| compound | space group | case | measured | functional | remark | result |
|---|---|---|---|---|---|---|
| I-Cu₂WS₄ | - | sheet, 1-layer slab | - | LDA | - | electron affinity 4.31 eV |
| MgGeO₃ | C2/m | - | MgGeO3 (ilmenite, R-3): density = 4.97 g/cm³ | PBE | - | density 4.585 g/cm³; mean distance to the nearest neighbour 1.886 Å; lattice constant a 11.23 Å; lattice constant b 2.991 Å; lattice constant c 6.491 Å; β of the conventional cell 105.6 ° |
| ordered Ga₀.₆Al₀.₄As₀.₄Sb₀.₆(010) surface | Cm | 8.4 Å slab | - | PBEsol | - | mean distance to the nearest neighbour 2.506 Å; distance between the film's outermost nuclei 7.118 Å; shortest distance between two atoms 2.427 Å |
| FeCoB2 | - | (010) film, about 8 Å thick (on the ordered crystal's own axes) | - | PBEsol | - | net magnetic moment 0.38 μB per atom |
| ordered In₀.₅Ga₀.₂₅Al₀.₂₅As₀.₅P₀.₅ | Pmm2 | - | - | r2SCAN+D4 | - | volume 23.9 Å³ per atom |
| ordered Hf₀.₅Ti₀.₅Ge(010) surface | Amm2 | 7.7 Å slab | - | PBEsol | - | work function 3.93 eV |
| MgZnSe2 | P3m1 | neutral H interstitial, 36-atom cell | - | PBE | - | net spin moment of the cell 1 μB; largest spin moment on one atom 0.402 μB |
| PbCdTe₂ | R3m | - | - | MACE-MPA-0+D3(BJ) (machine-learned potential) | doubtful: it relaxed to a cell whose proportions differ from the given one's by over 8% | formation energy -0.14 eV per atom |
| LaPd2Sb2 | P4/nmm | (100) surface, 9.3 Å film | - | PBEsol | - | work function 4.19 eV |
| K₂RuMoO₆ | P4/mmm | neutral vacant K site (Va_K), 30-atom simulation cell, with respect to the elemental phases | - | r2SCAN | - | formation energy 3.45 eV |
| 4H-Ge | P63/mmc | (10-10) surface, 10.4 Å film, hydrogen-capped | - | r2SCAN | - | electron affinity 3.49 eV |
| ordered InP₀.₂As₀.₈ | R3m | - | - | SevenNet-l3i5 (machine-learned potential) | - | volume 29.0 Å³ per atom |
| Na₃Sn(100) surface | I4/mmm | 9.6 Å slab | - | PBEsol | - | calculated band gap 0.00 eV |
| ordered Hg₀.₅Zn₀.₅S₀.₅Se₀.₅(112̄0) surface | P3m1 | 6.1 Å slab | - | r2SCAN | - | electron affinity 4.11 eV |
| ordered BiSbSe₁.₅Te₁.₅ | P1 | neutral Te antisite on the Se site (Te_Se) (next to 1 Bi and 2 Sb), 30-atom simulation cell, with respect to the elemental phases | - | r2SCAN+D4 | doubtful: it includes the strain energy of another functional's geometry | formation energy 0.32 eV |
| InAlPAs | Cc | neutral As vacancy, 32-atom cell, from the pure elements | - | SevenNet-l3i5 (machine-learned potential) | - | formation energy 2.79 eV |
| In₂GaPAs₂ | P3m1 | neutral Ga antisite on the In site (Ga_In) (next to 4 As), simulation box of 24 atoms | - | PBE | - | mean outward shift of the defect site's first shell of neighbours -0.124 Å; largest shift of a host atom 0.160 Å |
| ordered In₀.₅Ga₀.₅Se | - | neutral In antisite on the Ga site (In_Ga) in a sheet, simulation box of 32 atoms | - | PBE | - | height between the outermost atoms 5.310 Å; mean outward shift of the defect site's first shell of neighbours 0.155 Å; largest shift of a host atom 0.166 Å |
| ordered W₀.₅Mo₀.₅S₂ | Pm | sheet, 1-layer slab | - | HSE06@PBE | - | electron affinity 3.62 eV |
| LiGaSe₂(112̄0) surface | R3m | 4.1 Å slab | - | LDA | - | ionization potential 6.48 eV |
| ZrTi₂NbN₄ | R3m | - | - | MACE-MPA-0 (machine-learned potential) | - | bulk modulus 268 GPa |
| In₃PAs₂ | Imm2 | neutral vacant In site (Va_In) (next to 3 As and 1 P), 30-atom simulation cell, with respect to the elemental phases | - | PBE | - | formation energy 3.57 eV |
| LaIr₃ | R3̄m | - | - | SCAN | - | density of states within about 0.4 eV of the Fermi level 0.857 states/eV per atom |
| Pd₂Ni₃(100) surface | C2/m | 7.4 Å slab | - | PBEsol | - | net magnetic moment 0.61 μB per atom |
| LaYO₃ | P1 | neutral H interstitial defect (Hᵢ), 30-atom simulation cell, with respect to the elemental phases | - | PBEsol | doubtful: it includes the strain energy of another functional's geometry | formation energy 1.70 eV |
| CdSnMoO6 | P312 | (11-20) surface, 10.7 Å film | - | HSE06@PBE | - | ionization potential 8.74 eV |
| HfZrTiN3 | P3m1 | neutral Ti vacancy, 24-atom cell, from the pure elements | - | r2SCAN | - | formation energy 2.89 eV |
| ordered NiGe₀.₅Si₀.₅(100) surface | P2₁ | 4.6 Å slab | - | PBEsol | - | work function 4.65 eV |
| monoclinic WP₂(110) surface | - | 5.8 Å slab | - | PBE | - | work function 4.87 eV |
| Fe₃NiP₂ | Pmn2₁ | - | - | WC | - | net magnetic moment 0.65 μB per atom |
| PdAuSn₂(101̄0) surface | P3̄m1 | 3.7 Å slab | - | PBE | - | work function 4.33 eV |
| β-Si₃N₄(0001) surface | P6₃/m | 4.4 Å slab | Si3N4 (phase not stated): mean surface energy = 1.8 J/m² (powder, clean, not oxidised) | RPBE | doubtful: it includes the strain energy of another functional's geometry | surface energy 2.62 J/m² |